Computed values

monoclinic InAl(BO3)2 [C2, monoclinic] | evGW0 from r²SCAN | least direct gap by evGW0 5.74 eV
tetragonal RbLi(NO3)2 [I-42d, tetragonal] | evGW0 from r²SCAN | least direct gap by evGW0 8.71 eV
trigonal Li3LaAs2 [P-3m1, trigonal] | evGW0 from r²SCAN | least direct gap by evGW0 1.59 eV
hexagonal RbZnSb [P6_3/mmc, hexagonal] | evGW0 from r²SCAN | least direct gap by evGW0 1.42 eV
Hf2ON2 [C2/c] | evGW0 from r²SCAN | least direct gap by evGW0 3.54 eV
As2O3 [P21] | evGW0 from r²SCAN | least direct gap by evGW0 6.04 eV [measured: As2O3 (monoclinic, P21/c): band gap 4.0 eV]
monoclinic CaLaMgTaO6 [P2_1, monoclinic] | evGW0 from r²SCAN | least direct gap by evGW0 7.38 eV
LaYTa2O8 [C2] | evGW0 from r²SCAN | least direct gap by evGW0 6.74 eV